formula & case & functional & remark & result \\
\hline
stepped H-covered Si(001)-(2×1) with SB steps of the nonrebonded type & reaction Cl(g) + H* → HCl(g) (abstraction by a radical) at a surface Si atom at a step's edge, 4.73 nm² simulation cell & HSE06-D3(BJ)//r2SCAN+rVV10 with a ωB97M-V cluster correction & r2SCAN+rVV10 missed its lab check on barriers; a barrierless path may exist; an electron probably moves on adsorption; other bonds change too; the surface has already gained unpaired spins & activation barrier (from the adsorbed state) 1.27 eV \\
clean Si(001)-2x1 & reaction SiH4(g) → SiH3* + H* (dissociative adsorption) at the two atoms of one dimer (bare Si and bare Si), 2.36 nm² simulation cell & HSE06-D3(BJ)//r2SCAN+rVV10 & r2SCAN+rVV10 missed its lab check on barriers & activation barrier (from the adsorbed state) 0.26 eV; transition-state energy (relative to the separated reactants) -0.24 eV; reverse barrier 2.03 eV \\
SiOCH, modeled as methylated amorphous SiO₂ with 2.8 Si-CH₃ and 1.4 OH per nm² & reaction OH* + EtOH → OEt* + H2O (EtOH = ethanol), 1.45 nm² periodic slab model & optB88-vdW//r2SCAN+rVV10 & r2SCAN+rVV10 missed its lab check on barriers; one patch of a glass that a learned potential made; the slab may have a lower form & activation barrier (from the adsorbed state) 1.27 eV; transition-state energy (relative to the separated reactants) 0.41 eV \\
Cu2O(100) with 5.6 bridging OH per nm² (a model of copper's native oxide), carrying the product of O-H* + RuO4 → O-RuO3(OH)* & reaction RuO3(OH)* + H2 → RuHO2(OH)2*, 1.43 nm² periodic slab model & rev-vdW-DF2//r2SCAN+rVV10 & not checked against measurements; a spin crossing wasn't calculated; its electronic state is in doubt; the precursor's own reaction is doubtful & activation barrier (from the adsorbed state) 1.37 eV; transition-state energy (relative to the separated reactants) 1.29 eV \\
β-Si3N4(0001) with 6.0 NH2 and 6.0 NH per nm² & etch step (*N)2(*NH)Si(SH) + H2O(g) → (*N)2(*NH)Si(OH) + H2S(g) (H2O replacing SH), 1.50 nm² cell & HSE06-D3(BJ)//r2SCAN+rVV10 with a ωB97M-V cluster correction & r2SCAN+rVV10 missed its lab check on barriers; a higher saddle may lie on the way & activation barrier (from the adsorbed state) 1.87 eV; transition-state energy (relative to the separated reactants) 1.49 eV; reverse barrier (from the adsorbed products) 2.47 eV \\
clean Cu(111) & reaction C11H19O2* + H2O → Hthd + OH* at a full inhibitor layer of 2,2,6,6-tetramethyl-3,5-heptanedione (enol) (bound by Hthd → C11H19O2* + ½ H2; 1.3 per nm²), 1.48 nm² periodic slab model & RPBE//r2SCAN+rVV10 & r2SCAN+rVV10 missed its lab check on layers' densities and losses; includes a rearrangement of the surface & activation barrier (from the adsorbed state) 0.04 eV \\
clean Si(001)-2x1 & reaction AsH2C(CH3)3(g) → AsHC(CH3)3* + H* (dissociative adsorption; AsHC(CH3)3 goes to the Si atom and H to the Ge atom) at the two atoms of one dimer (bare Si and bare Ge), 2.36 nm² simulation cell & RPBE//r2SCAN+rVV10 & r2SCAN+rVV10 missed its lab check on barriers & activation barrier (from the adsorbed state) 0.68 eV; transition-state energy (relative to the separated reactants) 0.07 eV; reverse barrier 1.06 eV \\
otherwise H-passivated 4H-SiC(0001̄) & reaction SiH3* → SiH2* + H* (decomposition of an adsorbed fragment; the group's H moves to a surface C atom that is two bonds from its site) at two neighbouring top atoms (C-SiH3 and bare C), 0.98 nm² simulation cell & RPBE//r2SCAN+rVV10 & r2SCAN+rVV10 missed its lab check on barriers & activation barrier 0.64 eV; reverse barrier 1.11 eV \\
a-WO₃ with 4.1 OH/nm² (W native oxide model) & reaction Hf(NO3)4 → Hf(NO3)3* + NO3*, 1.46 nm² periodic slab model & rev-vdW-DF2//r2SCAN+rVV10 & r2SCAN+rVV10 missed its lab check on barriers; one patch of a glass that a learned potential made; the saddle covers only part of the step & activation barrier (from the adsorbed state) 0.69 eV; transition-state energy (relative to the separated reactants) -0.51 eV \\
clean Si(001)-2×1 & reaction PH3(g) → PH2* + H* (dissociative adsorption; PH2 goes to the Si atom and H to the As atom) at the two atoms of one dimer (bare Si and bare As), 2.36 nm² cell & HSE06-D3(BJ)//r2SCAN+rVV10 & r2SCAN+rVV10 missed its lab check on barriers; a higher saddle may lie on the way; its electronic state is in doubt; the adsorbed state is at another site & activation barrier (from the adsorbed state) 1.45 eV \\
a-Al₂O₃ slab with 7.2 surface OH per nm² & reaction HCOOH → O2CH* + H* (by O-H scission), 1.11 nm² periodic slab model & HSE06-D3(BJ)//r2SCAN+rVV10 & r2SCAN+rVV10 missed its lab check on barriers; includes a surface proton's move; one patch of a glass that a learned potential made; the slab has a lower form & activation barrier (from the adsorbed state) 0.30 eV \\
clean Mo(110) & reaction SiMe3(NEt2) → SiMe3* + NEt2* (SiMe3(NEt2) = (diethylamino)trimethylsilane), 1.12 nm² periodic slab model & rev-vdW-DF2//r2SCAN+rVV10 & r2SCAN+rVV10 missed its lab check on barriers & activation barrier (from the adsorbed state) 0.59 eV; transition-state energy (relative to the separated reactants) -0.36 eV \\
clean (1̄11) facet of m-ZrO₂ & etch step SF6(g) → F (on 1 Zr) + F (on 2 Zr) + SF4 (on 1 Zr), where the SF4 is held only through its F, with no bond from its S to the surface (SF6 breaking its S-F bond), in-plane supercell area: 1.33 nm2 & rev-vdW-DF2//r2SCAN+rVV10 & not checked against measurements; its electronic state is in doubt; the path was followed in a higher electronic state & activation barrier (from the adsorbed state) 0.92 eV; transition-state energy (relative to the separated reactants) 0.64 eV; reverse barrier 0.85 eV; overall barrier (largest rise from any state to a later one) 0.92 eV \\
F-terminated m-HfO₂(1̄11) (18.3 F nm⁻²) & ligand transfer F* + AlCl(CH3)2 → Cl* + AlF(CH3)2, which hands Cl to a top Hf atom (originally bonded to 5 F and 3 O; already with 2 Cl in place of as many F; already 2.8 Å from its original site), in-plane supercell area: 1.31 nm2 & r2SCAN+rVV10 & this method missed its lab check on barriers; no saddle was found; the barrier from the intact adsorbed state is unknown; the starting surface has a lower form; the surface is metastable, as it has a lower form & activation barrier (from the start of the path) 0.00 eV; overall barrier (largest rise from any state to a later one, desorption included) 1.69 eV \\
clean GaAs(110) surface & reaction Al(CH3)3(g) → Al(CH3)2* + CH3* (dissociative adsorption; Al(CH3)2 goes to the As atom and CH3 to the Ga atom) at two bonded surface atoms (bare Ga and bare As), 1.35 nm² simulation cell & rev-vdW-DF2//r2SCAN+rVV10 & r2SCAN+rVV10 missed its lab check on barriers & activation barrier (from the adsorbed state) 0.24 eV; transition-state energy (relative to the separated reactants) -0.69 eV; reverse barrier 0.35 eV \\
clean Pt(111) & reaction Mo(PhEt)2 → C16H19Mo* + H* (by C-H scission; Mo(PhEt)2 = bis(ethylbenzene)molybdenum), 1.07 nm² periodic slab model & RPBE//r2SCAN+rVV10 & r2SCAN+rVV10 missed its lab check on barriers; crowded by its periodic images; the adsorbed molecule has a nearly broken bond & activation barrier (from the adsorbed state) 1.18 eV \\
clean Ge(001)-2x1 & reaction Si2H6(g) → Si2H5* + H* (dissociative adsorption; Si2H5 goes to the Ge atom and H to the Ga atom) at the two atoms of one dimer (bare Ge and bare Ga), 2.56 nm² simulation cell & HSE06-D3(BJ)//r2SCAN+rVV10 & r2SCAN+rVV10 missed its lab check on barriers & activation barrier (from the adsorbed state) 0.73 eV; transition-state energy (relative to the separated reactants) 0.00 eV; reverse barrier 1.35 eV; overall barrier (largest rise from any state to a later one) 0.73 eV \\
amorphous Si2N2O with 1.7 NH2, 3.4 OH and 3.4 NH per nm² & reaction N-H* + Ge2H6 → N-GeH2(GeH3)* + H2, 1.18 nm² cell & optB88-vdW//r2SCAN+rVV10 & r2SCAN+rVV10 missed its lab check on barriers; its edge-sharing tetrahedra may be unusually reactive; one patch of a glass that a learned potential made; the slab has a lower form & activation barrier (from the adsorbed state) 1.77 eV; transition-state energy (relative to the separated reactants) 1.20 eV \\
H/Ge(001)-(2×1), H-covered everywhere but the reaction site & reaction PH3(g) → PH2* + H* (dissociative adsorption) at the two atoms of one dimer (bare Ge and bare Ge), 2.56 nm² simulation cell & rev-vdW-DF2//r2SCAN+rVV10 & r2SCAN+rVV10 missed its lab check on barriers & activation barrier (from the adsorbed state) 0.83 eV; transition-state energy (relative to the separated reactants) 0.02 eV; reverse barrier 1.36 eV \\
amorphous Ta2O5 with 4.7 OH per nm² & reaction O-H* + Ru(EtCp)2 → O-Ru(EtCp)* + EtCpH (Ru(EtCp)2 = bis(ethylcyclopentadienyl)ruthenium) at a full inhibitor layer of aniline (bound by aniline + OH* → C6H6N* + H2O; 3.9 per nm²), less one molecule per cell,, 1.27 nm² cell & ωB97M-V//r2SCAN+rVV10 & not checked against measurements; crowded by its periodic images; from a constrained structure, not a true saddle; one patch of a glass that a learned potential made; the slab has a lower form & activation barrier (from the adsorbed state) 1.25 eV \\
bare Si(001)-(2×1) surface, biaxial strain −1.5% & reaction N (adatom) + Si (top layer) → N (top layer) + Si (adatom) (an adatom's exchange into the top layer), 2.29 nm² simulation cell & r2SCAN+rVV10 & not checked against measurements & activation barrier 1.03 eV; reverse barrier 0.51 eV; overall barrier (largest rise from any state to a later one) 1.03 eV \\
clean Ru(0001) & reaction CHO2* + H2 → HCOOH + H* at a full inhibitor layer of HCOOH (bound by HCOOH → CHO2* + ½ H2; 7.6 per nm²), 1.57 nm² periodic slab model & rev-vdW-DF2//r2SCAN+rVV10 & r2SCAN+rVV10 missed its lab check on layers' densities and losses & activation barrier (from the adsorbed state) 0.88 eV; transition-state energy (relative to the separated reactants) 0.62 eV; reaction energy (from the separated reactants to the adsorbed products) 0.55 eV; reaction energy (from the separated reactants to the separated products) 0.87 eV; desorption energy of the gaseous product 0.33 eV \\
bare W(110) & reaction aniline → NHPh* + H* (by N-H scission), 1.13 nm² cell & r2SCAN+rVV10 & this method missed its lab check on barriers & activation barrier (from the adsorbed state) 0.92 eV; transition-state energy (relative to the separated reactants) -2.77 eV \\
clean TiN(100) & reaction C5H13O2Si* → C3H7* + C2H6O2Si* at a full inhibitor layer of trimethoxy(propyl)silane (bound by Si(nPr)(OMe)3 → SiC5H13O2* + CH3O*; 1.7 per nm²), 1.78 nm² periodic slab model & RPBE//r2SCAN+rVV10 & r2SCAN+rVV10 missed its lab check on layers' densities and losses; an unconfirmed saddle; the saddle may be that of another motion & activation barrier 1.63 eV \\